Simulation summary

AuPd2Lu2YMg3 [Amm2]
functional: vdW-DF-C09
near-Fermi-level density of states (DOS, window half-width ≈ 0.2 eV): 0.769 states/eV per atom

Mg4Na2Cs2Sb3As [I4mm]
functional: HISS
elastic constant C13: 10.15 GPa
elastic constant C33: 21.13 GPa
elastic constant C44: 3.95 GPa
Poisson's ratio (Voigt–Reuss–Hill average): 0.281
polycrystalline longitudinal sound velocity: 2.964 km s⁻¹
transverse acoustic velocity v_T in polycrystalline form: 1.637 km s⁻¹

BiTi [P213]
functional: HSE06
formation energy from the elements: -0.18 eV/atom

Zr2N2O [C2/m], +3% (100) biaxial strain
functional: r²SCAN
mean in-plane stress σ_∥ (positive = tensile): 7.558 GPa

Cr4ScC4 [I4/m], +0.5% uniaxial strain parallel to [110]
functional: r²SCAN
c-axis length: 3.066 Å
density: 5.406 g/cm³
nearest-neighbor distance averaged over all atoms: 1.959 Å
shortest bond length from C to its first coordination sphere: 1.888 Å
d_max from C to its first coordination shell: 1.951 Å
average transverse strain: -0.194 %

C10H10Cl4N2Pt [C2/m], under an applied pressure of 6 GPa
functional: DD-r2SCANH
calculated band gap: 2.92 eV

CrAsSiO [Pmmn], spins parallel
functional: r²SCAN
remark: doubtful
near-Fermi-level density of states (DOS, window half-width ≈ 0.4 eV): 0.218 states/eV per atom

Ti4S2Se5Te [P3m1]
functional: MS1
near-Fermi-level density of states (DOS, window half-width ≈ 0.4 eV): 0.318 states/eV per atom

Sc4Ba3O9 [R-3]
functional: PBEsol
formation energy from the elements: -3.36 eV/atom

Ni4PtFe [Cmmm], +3% (100) biaxial strain
functional: r²SCAN
magnetic moment per atom: 1.10 μ_B/atom

Cd2Ba [Imma]
functional: MACE-MPA-0 (machine-learned potential)
cell volume per atom: 33.1 Å³ per atom

WAl8 [I4/mmm], -1% biaxial strain in the (001) plane
functional: r²SCAN
ε_zz (z normal to the (001) plane): 0.816 %

Pd3HfSi5 [Imm2]
functional: HSE06
calculated band gap: 0.00 eV

ScCuGe [P63/mmc]
functional: PBEsol+SOC
near-Fermi-level density of states (DOS, window half-width ≈ 0.2 eV): 0.430 states/eV per atom

Sn6NiPd [P-1]
functional: PBEsol
frequency of the lowest Γ-point optical mode (negative values denote imaginary frequencies): 23.57 cm⁻¹

Hg3GeO4 [P1]
functional: TASK
electron band mass: 0.62 m_0

UAgSn [P63/mmc]
functional: WC
near-Fermi-level density of states (DOS, window half-width ≈ 0.2 eV): 1.376 states/eV per atom
spin polarisation of the electronic states near the Fermi level: 44.58 %
largest local spin magnetic moment μ_spin: 2.250 μB

Al6AgCoRu2 [Amm2], under an applied pressure of 5 GPa
functional: AM05
near-Fermi-level density of states (DOS, window half-width ≈ 0.2 eV): 0.361 states/eV per atom

Al3GaBSb5 [R3m]
functional: PBEsol
formation energy from the elements: 0.10 eV/atom

W2TiO8 [P-3m1]
functional: MACE-MPA-0+D3(BJ) (machine-learned potential)
G_VRH: 11.46 GPa
Hill Young's modulus E_H: 32.12 GPa
elastic constant C11: 118.3 GPa
elastic constant C12: 74.27 GPa
elastic constant C13: 29.80 GPa
elastic constant C33: 52.89 GPa

MgCdCo2O4 [Cmmm]
functional: PET-OMat-S (machine-learned potential)
cell volume per atom: 10.8 Å³ per atom

Ni9Pt [P-6m2], ISPIN = 1
functional: r²SCAN
remark: doubtful: it includes the strain energy of another functional's geometry
E − E(FM start): 115.9 meV per Ni atom

Sr2SiPtO6 [I4/m]
functional: N12
G_VRH: 74.81 GPa
Hill Young's modulus E_H: 198.2 GPa
elastic constant C11: 329.7 GPa
elastic constant C12: 114.5 GPa
elastic constant C13: 148.2 GPa

CdSnSTe [R3m]
functional: PET-OMat-S (machine-learned potential)
transverse acoustic velocity v_T in polycrystalline form: 1.393 km s⁻¹
Debye temperature from elastic wave velocities: 155.8 K